Simulation summary

body-centered tetragonal In(001)/4H SiC(11-20) interface / r²SCAN+rVV10 (remark: this method failed a lab check: work of separation) / work of separation: 1.63 J/m²
interface between La3Ti and amorphous Al2O3 / r²SCAN with HSE06 band edges (remark: a learned potential made the glass; doubtful) / hole barrier: 4.954 eV
BaO-terminated BaZrO3(001) with a TiAl(101) overlayer / r²SCAN+rVV10 (remark: this method failed a lab check: a work of adhesion's change between two substrates) / work of separation: 0.90 J/m² / work of adhesion (at most twice the metal's surface energy): 0.90 J/m² / contact angle: 124 degrees
P3121 GeO2(10-10) on Im-3m Nb(110) / r²SCAN+rVV10 (remark: this method missed its lab check) / electronic permittivity of the film along the normal: 3.00